Simulation summary

Crystal	System	Theory	Remark	Result
isolated Co adatom on Cu(100) whose top layer contains Ni at a fraction of 1/4	-	r²SCAN+rVV10	the added element's arrangement is assumed	adatom–surface-atom exchange energy -0.104 eV
InGaZnO₄ with an amorphous structure	Ga atom (with a share of the trapped electrons; neighbours O at 1.85, 1.86 and 1.93 Å; nearest metal Zn at 2.50 Å; 2.21 Å from the defect) at interstitial H (charge -1; as a hydroxyl; nearest metals Ga at 2.2 Å, Zn at 2.3 Å, Ga at 2.7 Å, Ga at 2.7 Å and In at 3.0 Å)	LAK on r²SCAN geometries	such values missed their lab check; a learned potential made the glass; metals trap two of the electrons, and in HSE06 such forms are almost never as stable as charge +1	⁷¹Ga C_Q 8.0 MHz; η (EFG) 0.69
gas-phase reaction Ru(C2H5)Cp(CO)2 + Si(OH)4 → Ru(OSi(OH)3)(C2H5)(CO)2 + CpH	second reactant: a molecular model of a silanol, in a model with no Si-H; surface modeled: silica	PW6B95-D3(BJ)//ωB97X-D3(BJ) (ωB97X-V for some structures)	not checked against measurements; the new group bends back onto the metal, which a surface may not allow	ΔH of reaction at 298 K 126.9 kJ mol⁻¹
D022 TaPd₃	(100) top surface, current along [010], single crystal with fully diffuse surfaces	r²SCAN + a Boltzmann size-effect model	not checked against measurements; its bulk resistivity comes from a calculation that missed its lab check	thin-film resistivity at 295 K and 5 nm thickness 16.9 uOhm cm; thin-film resistivity at 295 K and 10 nm thickness 13.4 uOhm cm; thin-film resistivity at 295 K and 20 nm thickness 11.3 uOhm cm